First-principles data

formula	case	method	remark	mixing energy relative to isostructural BeSiCS and ZnSiCS sheets [meV per atom]
BeZnSi$_{2}$C$_{2}$S$_{2}$	ultrathin sheet	PET-OMat-S (machine-learned potential)	doubtful: the cell and its end members may not have kept one structure	-14.65